Rh/Ir(111) at −0.3% strain, 110 °C, 100 Pa; RPBE (remark: counted from water less hydrogen); ΔE(O*): 0.69 eV
LaDySi [Pnma], (100) surface; DFT-r2SCAN; surface energy per unit area: 1.1 J/m^2
Mg10Pd9Au2 [I4mm], (110) surface; DFT-r2SCAN; surface energy per unit area: 1.1 J/m^2
Cd(IO3)2 [Aea2]; r2SCAN+U, scaled to measurement; Mn²⁺ luminescence energy from r2SCAN+U: 1.99 eV
Na2ZnS2 [Ibam]; DFT-HSE06; theoretical direct band gap: 3.57 eV
BaNb₂O₃(PO₄)₂ [Cm]; DFT-r2SCAN; net magnetic moment μ: 0.0 μB/atom
Mo₃Si₆H [C2], spin-paired calculation; DFT-r2SCAN; theoretical bandgap energy: 0.0 eV
CaMgF4 [C2/c]; DFT-r2SCAN; cell volume per atom: 12 A^3/atom